First-principles data

1. full-Heusler Fe2NbAl [Fm-3m], (111) surface plane, no spin: r²SCAN (remark: may be polar) E_surf 3.5 J/m2
2. LiZn2ScS4 [P-3m1], (01-14) surface: r2SCAN+rVV10 E_surf 0.7 J/m2
3. NaFe3Pt2O9 [P6_3/mcm]: r2SCAN+U magnetic moment per atom 0.3 μB/atom
4. Ru2WO7 [P21]: r2SCAN+rVV10 formation energy from the elements -1.6 eV per atom
5. PbMg2O4 [Fd-3m]: HSE06 calculated energy band gap 2.1 eV
6. Mg4Si [I4/m]: r²SCAN calculated energy band gap 0.0 eV
7. Sc3Ni8Zn5 [Pm-3m]: r²SCAN formation energy from the elements -0.4 eV per atom
8. CaAs2Se4 [Pc]: r²SCAN magnetic moment per atom 0.0 μB/atom
9. PdCrSe3 [P2_1/m]: r2SCAN+rVV10 calculated density 6.69 g cm⁻³, ΔE vs. competing phases 34 meV atom⁻¹, atomization energy per atom 3.82 eV per atom, total density of states (TDOS) at EF 0.34 per eV per atom
10. Li2RuNbO6 [P2/c]: HSE06 calculated minimum vertical gap between the valence and conduction bands 2.51 eV
11. NaAuNb4Br4F24 [P-1], (101) surface plane: r2SCAN+rVV10 (remark: perhaps lowered by a distortion) E_surf 0.3 J/m2
12. hollandite TiO2 [I4/m]: r²SCAN ε_elec from r2SCAN 5.09; vs lab value: TiO2 (rutile, P42/mnm): electronic permittivity 7
13. PbSn2 [C2/m]: r²SCAN volume 38 Å^3/atom
14. MgAl2(CN2)4 [R-3m]: a fit to the RPA's screening (on r2SCAN's bands) range-separation parameter 1.37 Å⁻¹
15. Ba3Cd2Sc2As2O5 [I4/mmm]: r²SCAN volume 19 Å^3/atom
16. Sr2VO4F [Pbcm]: r²SCAN formation energy from the elements -3.3 eV per atom
17. MoMn3AlAs4 [P3m1]: r2SCAN+rVV10 (remark: the magnetic order is undecided) magnetic moment per atom 1.2 μB/atom
18. Zr3Co3GaSi2 [P-62m]: r²SCAN shear modulus G 94 GPa, Young's modulus 233 GPa
19. MnFePd2 [P4/mmm], (103) surface plane: r²SCAN E_surf 1.8 J/m2
20. Ca2CuGe2As [R3m]: r²SCAN shear modulus G 42 GPa, Young's modulus 104 GPa
21. LiSr2IO6 [Fm-3m]: r²SCAN volume 12 Å^3/atom
22. Sc16NiGa6Al9 [Fm-3m]: r²SCAN shear modulus G 41 GPa, Young's modulus 105 GPa
23. Ga3MoO6 [P2_1/m]: r2SCAN+U formation energy from the elements -2.1 eV per atom
24. LaMnNi2 [Cmcm]: PET-OMat, harmonic, on a structure that the potential relaxed and DFT didn't frequency of the softest zone-centre optic mode with a machine-learning interatomic potential (negative when imaginary) 43 cm^-1, highest Γ-point phonon frequency without LO-TO splitting (machine-learning potential) 285 cm^-1, lowest vibrational wavenumber among modes that double the unit cell (machine-learned force field, negative when imaginary) -26 cm^-1, imaginary soft-mode frequency from an ML potential (most negative value, 0 if none) -26 cm^-1, highest phonon wavenumber calculated with a machine-learning force field 286 cm^-1